| Formula | Symmetry | System | Functional | Remark | Result |
|---|---|---|---|---|---|
| Pd₂ZrPb₃ | Fmm2 | - | DFT-PBEsol | - | formation energy per atom -0.22 eV per atom |
| LuGa₂Al₂ | I4/mmm | +2% (001) biaxial strain | DFT-r2SCAN | - | a-axis length 4.139 Å; D_calc 6.536 g/cc; average nearest-neighbor distance ⟨d_NN⟩ 2.623 Å; shortest bond length from Ga to its first coordination sphere 2.403 Å; longest Ga–X distance (X = first-shell neighbor) 2.574 Å; out-of-plane strain ε_⊥ for the (001) orientation -1.761 % |
| TaNi₂ | Fd-3m | - | vdW-DF-cx | - | electronic density of states near the Fermi level (within about 0.2 eV) 1.408 states/eV per atom |
| U₃O₈ | Cmmm | +2.25% (010) biaxial strain | MS1 | - | largest single-site spin moment (m_max) 0.988 μB; strain energy per atom 13.31 meV per atom; mean in-plane stress (negative in compression) 6.890 GPa |
| BaRhSO6 | P312 | +1.5% shear strain between [0001] and [11-20] | DFT-PBEsol | - | net spin moment 0.11 μB/atom |
| DyPtSb | I-4m2 | at 6 GPa | MGGAC | - | net spin moment 0.00 μB/atom |
| ScSnIO₆ | P312 | - | MACE-MPA-0 (machine-learned potential) | without LO-TO splitting | ω_max(Γ) 602 cm^-1 |
| CuNiAl12 | R-3 | -0.5% uniaxial strain along [11-20] | DFT-r2SCAN | - | electronic density of states near the Fermi level (within about 0.4 eV) 0.377 states/eV per atom |
| C₈H₂Cl₄O₄ | C2/m | at 3 GPa | evGW0@r2SCAN | - | calculated band-gap energy 5.79 eV |
| ordered PbMgS₀.₅Se₁.₅ | P3m1 | - | mTASK | - | average electron effective mass 0.61 m0 |
| Zr2ZnN | Cmcm | - | DFT-HSE06 | - | formation energy per atom -1.11 eV per atom |
| ZrMo₂ | Fd-3m | keeping the ZrCo₂ lattice | DFT-r2SCAN | - | electronic density of states near the Fermi level (within about 0.2 eV) 0.564 states/eV per atom |
| Mg₂La₃AlO₈ | Amm2 | - | DFT-PBEsol | - | calculated band-gap energy 2.54 eV |
| Ti₂Si₂O₇ | C2/m | - | DFT-HSE06 | - | net spin moment 0.18 μB/atom |
| Heusler ScPd₂Pb | - | - | MS2 | - | electronic density of states near the Fermi level (within about 0.2 eV) 0.445 states/eV per atom; ⟨v_F⟩ 5.683 10⁵ m/s |
| KBiHf₂O₆ | R3 | - | DFT-HSE06 | - | D_calc 8.344 g/cc; average nearest-neighbor distance ⟨d_NN⟩ 2.125 Å; a-axis length 5.780 Å; unit-cell edge length c 14.47 Å; ⟨d_NN⟩ (Hf site, 6-fold coordination) 2.089 Å |